Simulation summary

r2SCAN run on GaAs, pair made of a Ga antisite on the As site and Li at an interstitial site, most stable configuration of each charge state (remark: the spin is unsure; one charge would lose its carrier to a band) finished: transition level above valence band (+1/0) = -0.04 eV, pressure coefficient of the transition level's height above the valence band (+1/0) = -10 meV/GPa, pressure coefficient of the transition level's depth below the conduction band (+1/0) = 121 meV/GPa
optB88-vdW//rev-vdW-DF2 run on CH3N(CH2)CH2_ads → CH3N(CH)CH2_ads + H_ads on aluminum-terminated NiAl(100) (remark: the same calculation in rev-vdW-DF2 missed its lab check) finished: activation barrier from the adsorbed reactant = 1.21 eV
G0W0@ωB97X-D3(BJ)//ωB97X-D3(BJ) run on gaseous NiBr(NH2), name: amidobromonickel (remark: not checked against measurements) finished: binding energy of occupied level 7 (counted from the highest, with levels of like energy grouped) = 11.3 eV, binding energy of occupied level 8 (counted from the highest, with levels of like energy grouped) = 11.4 eV, binding energy of occupied level 9 (counted from the highest, with levels of like energy grouped) = 11.6 eV, binding energy of occupied level 10 (counted from the highest, with levels of like energy grouped) = 12.1 eV, binding energy of occupied level 11 (counted from the highest, with levels of like energy grouped) = 12.4 eV, binding energy of occupied level 12 (counted from the highest, with levels of like energy grouped) = 13.0 eV
optB88-vdW//rev-vdW-DF2 run on reaction Cu(Me-amd)* → Cu* + Me-amd* on Al/Cu-terminated θ-CuAl2(101), Me-amd: N,N'-dimethylacetamidinate (remark: this method puts whole depositions too far uphill) finished: reaction energy (each species adsorbed separately) = 0.07 eV
r2SCAN run on amorphous phase of InGaZnO4 (3 K/ps quench), O atom (bonded to 1 In, 1 Ga and 2 Zn; to 1 In and 3 Zn without the defect; 2.91 Å from the defect) at an O vacancy with one H 2.1 Å away (charge -1; as H on metal; the missing O was bonded to 2 In, 1 Ga and 1 Zn; the metals nearest to the vacant site are In at 1.3 Å, In at 2.1 Å, Ga at 2.3 Å, Zn at 2.7 Å and Ga at 3.4 Å) (remark: not checked against measurements; a learned potential made the glass; metals trap two of the electrons, and in HSE06 such forms are almost never as stable as charge +1; without the cell's charged background, about 0.2 eV higher per unit of positive charge; with the core hole its sign may differ) finished: initial-state O 1s binding-energy shift (relative to its element's mean in the defect-free film) = -0.16 eV, initial-state O 1s binding-energy shift (relative to the same atom without the defect) = 0.04 eV
rev-vdW-DF2 run on reaction Si3H8* → SiH3SiH2* + SiH3* on Si-terminated CoSi2(111) precovered with 3.4 (EtCp) per nm², A = 1.49 nm² (remark: this method missed its lab check on clean surfaces' barriers; the layer has a lower arrangement that the search missed; only an estimate, as no saddle converged) finished: activation barrier from the adsorbed reactant = 3.09 eV, energy of the transition state relative to the gas-phase reactant = 2.65 eV
DD-r²SCAN run on ZnSe, substitutional Fe on the Zn site, most stable configuration of each charge state (remark: not checked against measurements) finished: relaxation volume (charge 0) = 2.1 Å³, slope of the formation energy with tensile biaxial strain in the (001) plane (charge 0) = -7 meV/%, slope of the formation energy with tensile strain under uniaxial stress along [110] (charge 0) = -4 meV/%
r2SCAN run on amorphous In-Ga oxide (In:Ga = 1:5), Ga atom (bonded to 4 O at 1.82 to 1.91 Å), defect-free, quenched sample 4 (remark: such values missed their lab check; a learned potential made the glass; the sign means little, as η is near 1) finished: quadrupole coupling C_Q of ⁷¹Ga = 22.8 MHz, field-gradient asymmetry η = 0.92
r²SCAN ΔSCF run on hexagonal La2O3 (space group P-3m1), pair made of substitutional Si on the La site and substitutional Sr on the La site, charge -2, atom: Sr with 7 O at 2.44 to 3.03 Å, part of the defect (remark: such values missed their lab check, which had only other elements) finished: core-level Sr 3d binding-energy shift (relative to Sr on La's site at charge -1) = 0.30 eV, initial-state part of the Sr 3d shift (relative to Sr on La's site at charge -1) = 0.28 eV, final-state (screening) part of the Sr 3d shift (relative to Sr on La's site at charge -1) = 0.02 eV
ωB97X-V run on exit-channel complex of the gas-phase protolysis Co(CH2CHCH2)(CO)3 + CH3CH(CH3)OH ⟶ Co(CH3CH(CH3)O)(CO)3 + CH3CHCH2, total electron spin 0 finished: total Hirshfeld charge on the first reactant's atoms = 0.21 e
r²SCAN+rVV10 run on one Zr atom on free-standing monolayer 1H-MoSe2 with a vacancy of one Mo and three of its Se neighbours (cut from the upper face), where it lands from above (remark: this method missed its lab check) finished: height above the sheet's mid-plane = 0.33 Å
r²SCAN+rVV10//rev-vdW-DF2 run on reaction SiH3CH3* → CH3* + SiH3* on Si-terminated IrSi(011) (axes b < a < c) precovered with 8.9 CH3 per nm², A = 1.57 nm² (remark: the same calculation in rev-vdW-DF2 missed its lab check on clean surfaces' barriers; the layer rearranges into a lower form than its reference; the layer has a lower arrangement that the search missed; the barrier may be too high, as the path starts above the reactants' lowest state; counts from the reactant's rearranged layer; the top may be too high, as its layer is in a higher form than the reactant's; the barrier may be too low, as DFT didn't follow the whole path) finished: activation barrier from the adsorbed reactant = 2.94 eV